| formula | symmetry | case | functional | remark | enthalpy of formation [eV/atom] |
|---|---|---|---|---|---|
| Ni₂Fe₂CoPd₂ | Pm | - | HSE06 | doubtful: it includes the strain energy of another functional's geometry | -0.12 |
| Si8CGe7 | Pm | - | r2SCAN+SOC | - | 0.13 |
| Mg3ZnGe2O8 | R-3m | - | HSE06 | doubtful: it includes the strain energy of another functional's geometry | -2.26 |
| ScHfNi | Pnma | - | r²SCAN | - | -0.38 |
| Pb2Cd6Se4TeS3 | Fmm2 | - | PET-OMat-S (machine-learned potential) | - | -0.52 |
| Mg₂ZnCdTeSe₃ | Cm | - | WC | doubtful: it includes the strain energy of another functional's geometry | -0.79 |
| W₅Mo₇ | C2/m | - | HSE06 | doubtful: it includes the strain energy of another functional's geometry | 0.00 |
| Bi₃Se₄ | R3̄m | atomically thin sheet, 1-layer | r2SCAN+rVV10 | doubtful: it includes the strain energy of another functional's geometry | -0.31 |
| Cu₂PSe₄ | I4̄2m | - | LDA | doubtful: it includes the strain energy of another functional's geometry | -0.09 |
| Sc₂PtSn | P4/mmm | - | PET-OMAD-S (machine-learned potential) | - | -0.91 |
| Fe₄PdPtB₄ | P4/m | - | SevenNet-l3i5 (machine-learned potential) | - | -0.21 |
| Y₆Sb₅Se | C2/m | - | r²SCAN | - | -1.54 |
| magnesium gallium selenide | P4̄2m | - | HSE06 | - | -0.91 |
| Sc2CuNi5Ge | Cm | - | SevenNet-0 (machine-learned potential) | - | -0.45 |
| Zr₅NbB₅ | C2/m | - | MACE-MPA-0 (machine-learned potential) | - | -0.43 |
| Hf₂PtS₂Te₃Se | Cm | - | r2SCAN+D3(BJ) | - | -0.96 |